Computed values

CsSr2As in R-3m; r2SCAN+rVV10; spin polarisation of the current, negative for the minority spin 23 %; root-mean-square Fermi velocity 4.13 10⁵ m/s; lowest plasma frequency of any direction 1.20 eV; resistivity times mean free path 51.0 10⁻¹⁶ Ω m²; resistivity times mean free path, along the best axis 39.2 10⁻¹⁶ Ω m²; resistivity times mean free path, along the worst axis 127.7 10⁻¹⁶ Ω m²
Sb3Te2 in R-3m, #166; r2SCAN; spin polarisation of the current, negative for the minority spin 0.00 %; lowest plasma frequency of any direction 4.83 eV; highest plasma frequency of any direction 5.35 eV; resistivity times mean free path 15.1 10⁻¹⁶ Ω m²; resistivity times mean free path, along the best axis 14.6 10⁻¹⁶ Ω m²; resistivity times mean free path, along the worst axis 16.2 10⁻¹⁶ Ω m²